Computed values

1. Sc5In2GaN8 (Cm): r2SCAN lattice constant a 20.71 Å, lattice constant b 3.205 Å, lattice constant c 5.547 Å
2. Mo2STe3 (P3m1): r2SCAN+rVV10 lattice constant a 3.445 Å, lattice constant c 27.42 Å
3. Ag3ZnIn3 (P63/mmc), (0001) surface, 6.7 Å film: r2SCAN+D3(BJ)-ATM surface energy 0.9 J/m2
4. InNbTa (I4mm): r2SCAN formation energy 0.0 eV/atom
5. In2BiSbTe6 (Pm), two-dimensional (2D) nanosheet, number of layers: 2: EV93 (remark: doubtful) electron affinity 4.1 eV
6. 1T-SiTe2 (P-3m1): LDA (remark: doubtful) density of states within about 0.4 eV of the Fermi level 0.417 states/eV per atom
7. Co4Ga3Al (P4/mmm), (110) surface, 8.0 Å film: SevenNet-0 (machine-learned potential) surface energy 1.6 J/m2
8. AgPd14Sc (P4/mmm), neutral Pd vacancy (site 2 of 5), 32-atom supercell, elemental reference states: r2SCAN+D3(BJ) formation energy 1.2 eV